First-principles data

According to DFT (r2SCAN), kyanite-type Al2GeO5 (P-1) has a bulk modulus of 176 GPa.
At the DFT (r2SCAN) level, ordered Sn0.0625Ge0.5625Si0.375 (F-43m) shows a bulk modulus of 78 GPa.
According to DFT (r2SCAN), TiV2WO10 (Pc) has a bulk modulus of 40 GPa.
At the DFT (r2SCAN) level, KNb2CS2 (R-3m) shows a bulk modulus of 117 GPa.
At the DFT (r2SCAN) level, AgSb2O6 (C2/m) shows a bulk modulus of 112 GPa.
At the DFT (r2SCAN) level, NaPt (P4/mmm) shows a bulk modulus of 90 GPa.
According to DFT (r2SCAN), Ce2SbO2 (P-3m1) has a bulk modulus of 77 GPa.
According to r²SCAN+rVV10, SrTh5Sb3 (I4/mmm) has a bulk modulus of 70 GPa.
According to r²SCAN+rVV10, ordered La2Te1.5S1.5 (Pmc2_1) has a bulk modulus of 62 GPa.
At the r²SCAN+rVV10 level, Mg12Zn3TcTe16 (I-43m) shows a bulk modulus of 41 GPa.
At the DFT (r2SCAN) level, MgZn2N2 (P-3m1) shows a bulk modulus of 144 GPa.
At the DFT (r2SCAN) level, B7C4N7 (Cc) shows a bulk modulus of 133 GPa.
At the r²SCAN+rVV10 level, PrC12Br2 (Cmme) shows a bulk modulus of 94 GPa.
At the DFT (r2SCAN) level, CoPtGe2 (Pmn21) shows a bulk modulus of 146 GPa.
At the r²SCAN+rVV10 level, Y4TaN5 (I4) shows a bulk modulus of 171 GPa.
According to r²SCAN+U, CaNdNiTaO6 (Pc) has a bulk modulus of 169 GPa.